Computed values

Q: What does LDA give for Ga$_2$STe$_2$ (#44) (remark: doubtful: it includes the strain energy of another functional's geometry)?
A: The formation energy is -0.42 eV per atom.

Task: estimate the HSE06 result for CoCaO$_2$ (#65).
Answer: net magnetic moment 0.75 μB per atom

Q: What does PET-OMat-S (machine-learned potential) give for TiCeGe (#139)?
A: The volume is 21.8 Å³ per atom.

Task: estimate the PBEsol result for a LaK$_3$Br$_6$(11$\bar{2}$0) slab (#148) (12.4 Å film).
Answer: surface energy 0.21 J/m²

Q: What does PBEsol give for ordered K$_{0.5}$Rb$_{0.5}$UO$_3$ (#225)?
A: The net magnetic moment is 0.20 μB per atom.

Q: What does HSE06 give for a BiAgSr(1 1 0) slab (#216) (12.5 Å film)?
A: The ionization potential is 3.75 eV.

Q: What does r2SCAN give for a Mn$_5$V$_4$Nb(1 1 0) slab (#123) (4.1 Å film) (remark: doubtful)?
A: The mean distance to the nearest neighbour is 2.510 Å, the distance between the film's outermost nuclei is 2.624 Å and the shortest distance between two atoms is 2.495 Å.

Q: What does PBEsol give for Zn$_3$Sr$_2$ (#64)?
A: The lowest optical phonon at the zone centre (negative if imaginary) is 27.50 cm⁻¹.

Q: What does PET-OMat-S (machine-learned potential) give for ordered Ta$_{0.75}$Nb$_{0.25}$Ni$_4$Al (#215)?
A: The volume is 12.4 Å³ per atom.

Q: What does r2SCAN0 give for a Ti$_{Mo}$ center in wolframite-type nickel molybdate (1 in 8) (remark: not the ground state)?
A: The calculated gap between filled and empty levels is 1.850 eV, the net spin moment of the cell is 14 μB and the largest spin moment on one atom is 1.758 μB.

Q: What does vdW-DF3-opt1 give for a CuHfGe$_2$(1 0 0) slab (#129) (5.6 Å film)?
A: The density of states within about 0.2 eV of the Fermi level is 0.660 states/eV per atom.

Q: What does r2SCAN give for a ZnAg$_2$Ca$_3$(1 0 0) slab (#65) (12.8 Å film)?
A: The work function is 2.90 eV.

Q: What does PBEsol give for a Cd$_{In}$ center in InYb$_2$Ge$_2$ (#127) (1 in 6) (remark: doubtful: two programs disagree under PBEsol)?
A: The density of states within about 0.4 eV of the Fermi level is 4.539 states/eV per atom.

Q: What does HSE06 give for RbCl2F (P4/mmm)?
A: The calculated band gap is 4.16 eV.

Q: What does HISS give for In2MnTeO8 (Cmmm)?
A: The net magnetic moment is 0.25 μB per atom.

Q: What does MACE-MPA-0 (machine-learned potential) give for ordered Cs$_{0.5}$Rb$_{0.5}$ScS$_2$ (#6)?
A: The volume is 25.7 Å³ per atom.